crystal, symmetry, theory, calculated difference between the minimum direct gap and the fundamental gap with the TASK functional [eV]
InOF, "Fddd, #70", TASK, 0.00
Zn2Ge2AsP3, C2, TASK, 0.34